DFT results

compound & symmetry & functional & remark & result & observed \\
\hline
zuktamrurite (iron diphosphide) & - & PET-MAD-S 1.6+D3(BJ) (machine-learned potential) & - & arithmetic mean of the Voigt and Reuss shear moduli 140.9 GPa; E_VRH 333.4 GPa; Poisson's ratio νH in the Hill approximation 0.183; speed of sound (longitudinal, polycrystalline) 8.284 km/s; aggregate shear-wave velocity VS 5.162 km/s; Debye temperature (elastic) 733.1 K & - \\
NaAgSn & P6₃/mmc & SevenNet-0 (machine-learned potential) & - & arithmetic mean of the Voigt and Reuss shear moduli 15.92 GPa; E_VRH 43.27 GPa; c11 87.89 GPa; c12 44.70 GPa; c13 31.86 GPa; c33 71.84 GPa & - \\
FeCoPt & P3m1 & EAM (force field) & - & arithmetic mean of the Voigt and Reuss shear moduli 48.37 GPa; E_VRH 133.0 GPa; c11 282.4 GPa; c12 152.0 GPa; c13 114.2 GPa; c33 269.1 GPa & - \\
elemental silicon & - & Tersoff (force field) & - & arithmetic mean of the Voigt and Reuss shear moduli 51.68 GPa; E_VRH 131.8 GPa; c11 142.5 GPa; c12 75.38 GPa; c44 69.02 GPa; Poisson's ratio νH in the Hill approximation 0.275 & shear modulus 68.1 GPa (Voigt average of single-crystal constants), Young's modulus 163 GPa (single crystal, listed for {111} crack plane), C11 167.5 GPa (diamond), C12 63.9 GPa (diamond, single crystal, pure), C44 79.62 GPa (diamond, 298 K, p-type, 410 ohm cm, ultrasound), Poisson's ratio 0.28 (diamond cubic, 300 K, (100) orientation) \\
indium(III) nitride & P6₃/mmc & MACE-MPA-0 (machine-learned potential) & - & arithmetic mean of the Voigt and Reuss shear moduli 45.88 GPa; E_VRH 126.2 GPa; energy relative to wurtzite 376.6 meV atom⁻¹; Poisson's ratio νH in the Hill approximation 0.375 & - \\
MgSnSSe & R3m & PET-OMAD-S (machine-learned potential) & - & arithmetic mean of the Voigt and Reuss shear moduli 30.71 GPa; E_VRH 78.95 GPa; c11 96.53 GPa; c12 39.85 GPa; c13 45.57 GPa; c33 96.53 GPa & - \\
TiTaRu2 & P4/mmm & PET-MAD-S 1.6 (machine-learned potential) & - & arithmetic mean of the Voigt and Reuss shear moduli 77.35 GPa; E_VRH 200.1 GPa; c11 254.2 GPa; c12 108.9 GPa; c13 121.8 GPa; c33 241.6 GPa & - \\
YAlN₂ & P4/mmm & PET-MAD-S 1.6 (machine-learned potential) & - & arithmetic mean of the Voigt and Reuss shear moduli 139.4 GPa; E_VRH 330.4 GPa; c11 367.7 GPa; c12 66.67 GPa; c13 87.52 GPa; c33 356.1 GPa & - \\
Au₄In₇Sb & Amm2 & PET-OMAD-S (machine-learned potential) & - & arithmetic mean of the Voigt and Reuss shear moduli 11.92 GPa; E_VRH 33.84 GPa; Poisson's ratio νH in the Hill approximation 0.420; speed of sound (longitudinal, polycrystalline) 2.928 km/s; aggregate shear-wave velocity VS 1.089 km/s; Debye temperature (elastic) 128.3 K & - \\
WGeSi & I4mm & PET-MAD-S 1.6 (machine-learned potential) & - & arithmetic mean of the Voigt and Reuss shear moduli 152.7 GPa; E_VRH 360.7 GPa; c11 347.9 GPa; c12 106.4 GPa; c13 93.92 GPa; c33 412.9 GPa & - \\
Ga₃Al₃NP₅ & Cm & GFN1-xTB (tight binding) & - & arithmetic mean of the Voigt and Reuss shear moduli 37.26 GPa; E_VRH 95.14 GPa & - \\
LaWSb₃ & Pbcm & SevenNet-l3i5 (machine-learned potential) & - & arithmetic mean of the Voigt and Reuss shear moduli 25.64 GPa; E_VRH 68.24 GPa & - \\
HfCr₂N₃ & I4/mmm & MACE-MPA-0 (machine-learned potential) & - & arithmetic mean of the Voigt and Reuss shear moduli 62.16 GPa; E_VRH 167.0 GPa; c11 358.3 GPa; c12 193.0 GPa; c13 133.9 GPa; c33 158.5 GPa & - \\
CuCoAl₂ & I4/mmm & PET-OMat-S (machine-learned potential) & - & arithmetic mean of the Voigt and Reuss shear moduli 66.64 GPa; E_VRH 173.2 GPa; c11 260.6 GPa; c12 54.58 GPa; c13 122.1 GPa; c33 179.7 GPa & - \\
Fe₃Co₈Pd & P2/m & EAM (force field) & - & arithmetic mean of the Voigt and Reuss shear moduli 48.13 GPa; E_VRH 131.2 GPa & - \\
Sr₂HfPbO₆ & Fm3̄m & DFT (PBE) & - & arithmetic mean of the Voigt and Reuss shear moduli 71.43 GPa; E_VRH 182.7 GPa; c11 264.4 GPa; c12 74.13 GPa; c44 58.88 GPa & - \\
Ga3Al2As4Bi & R3m & PET-OMat-S (machine-learned potential) & - & arithmetic mean of the Voigt and Reuss shear moduli 30.00 GPa; E_VRH 76.14 GPa; c11 101.0 GPa; c12 33.53 GPa; c13 29.50 GPa; c33 107.6 GPa & - \\
CdCrTe2 & R3m & PET-OMat-S (machine-learned potential) & - & arithmetic mean of the Voigt and Reuss shear moduli 7.97 GPa; E_VRH 22.34 GPa; c11 52.93 GPa; c12 33.36 GPa; c13 29.95 GPa; c33 50.56 GPa & - \\
Y₂ScAlN₄ & R3̄m & PET-OMat-S (machine-learned potential) & - & arithmetic mean of the Voigt and Reuss shear moduli 97.60 GPa; E_VRH 246.3 GPa; c11 309.5 GPa; c12 121.3 GPa; c13 80.92 GPa; c33 366.4 GPa & - \\
Na2Mn2AsSb & P4mm & PET-OMat-S (machine-learned potential) & doubtful: it relaxed to a cell whose proportions differ from the given one's by over 8% & arithmetic mean of the Voigt and Reuss shear moduli 16.71 GPa; E_VRH 43.81 GPa; Poisson's ratio νH in the Hill approximation 0.311; speed of sound (longitudinal, polycrystalline) 3.558 km/s; aggregate shear-wave velocity VS 1.864 km/s; Debye temperature (elastic) 227.6 K & - \\
In₃Br₂I & P6̄m2 & SevenNet-0 (machine-learned potential) & - & arithmetic mean of the Voigt and Reuss shear moduli 3.65 GPa; E_VRH 9.95 GPa; c11 12.89 GPa; c12 8.33 GPa; c13 12.17 GPa; c33 32.77 GPa & - \\
SnPtS4 & P-3m1 & MACE-MPA-0+D3(BJ) (machine-learned potential) & - & arithmetic mean of the Voigt and Reuss shear moduli 22.39 GPa; E_VRH 58.14 GPa; c11 154.3 GPa; c12 57.09 GPa; c13 22.45 GPa; c33 37.06 GPa & - \\
RhNiCuAl3 & P4mm & PET-OMat-S (machine-learned potential) & - & arithmetic mean of the Voigt and Reuss shear moduli 70.21 GPa; E_VRH 182.3 GPa; c11 209.5 GPa; c12 120.9 GPa; c13 124.7 GPa; c33 194.1 GPa & - \\
ScGaO3 & C2/m & SevenNet-l3i5 (machine-learned potential) & - & arithmetic mean of the Voigt and Reuss shear moduli 63.47 GPa; E_VRH 166.1 GPa & - \\